Computed values

Task: estimate the DFT-PBEsol result for VNi2Zn (P4/mmm, no. 123) (constrained to the VRu2Zn lattice).
Answer: density of states within about 0.2 eV of the Fermi energy 1.230 states/eV per atom, Fermi velocity averaged over the Fermi surface 2.190 10⁵ m/s, spin polarisation in the vicinity of the Fermi level 13.44 %, highest spin magnetic moment among all atomic sites 0.698 Bohr magnetons, polarization-averaged intraband plasma energy 4.218 eV and basal-plane Drude plasma energy ħω_p 4.117 eV

Q: What does DFT-r2SCAN give for FePt2Ni (P4/mmm, no. 123) (ε = -2.25% along [001], all other strain components zero)?
A: The density of states within about 0.2 eV of the Fermi energy is 0.570 states/eV per atom, the Fermi velocity averaged over the Fermi surface is 4.408 10⁵ m/s, the spin polarisation in the vicinity of the Fermi level is -55.21 %, the highest spin magnetic moment among all atomic sites is 3.471 Bohr magnetons, the ΔE vs. the undeformed cell is 6.932 meV atom⁻¹ and the uniaxial stress σ (positive in tension) is -7.534 GPa.

Task: estimate the DFT-HSE06 result for CaRuPtSi2 (I-4m2, no. 119).
Answer: density of states within about 0.2 eV of the Fermi energy 0.231 states/eV per atom, arithmetic mean of the Voigt and Reuss shear moduli 93.25 GPa, VRH-averaged elastic modulus E 229.0 GPa, C11 281.7 GPa, C12 106.0 GPa and C13 72.65 GPa

Task: estimate the MN15-L result for Sn5Ge2Si3 (R3m, no. 160).
Answer: density of states within about 0.2 eV of the Fermi energy 0.141 states/eV per atom

Task: estimate the r2SCAN+SOC result for RuCuZnSn (F-43m, no. 216).
Answer: density of states within about 0.2 eV of the Fermi energy 0.492 states/eV per atom and Fermi velocity averaged over the Fermi surface 6.169 10⁵ m/s

Q: What does DFT-PBEsol give for TaAuAl (P4/nmm, no. 129)?
A: The density of states within about 0.2 eV of the Fermi energy is 0.488 states/eV per atom, the arithmetic mean of the Voigt and Reuss shear moduli is 52.77 GPa, the VRH-averaged elastic modulus E is 142.2 GPa, the C11 is 197.6 GPa, the C12 is 138.1 GPa and the C13 is 121.8 GPa.

Task: estimate the DFT-PBEsol result for Ni6GeSi2 (P-62m, no. 189).
Answer: density of states within about 0.2 eV of the Fermi energy 0.372 states/eV per atom, arithmetic mean of the Voigt and Reuss shear moduli 73.89 GPa, VRH-averaged elastic modulus E 198.2 GPa, C11 342.1 GPa, C12 172.2 GPa and C13 180.4 GPa

Q: What does rSCAN give for Hf3ZrC4 (P-6m2)?
A: The density of states within about 0.2 eV of the Fermi energy is 0.149 states/eV per atom.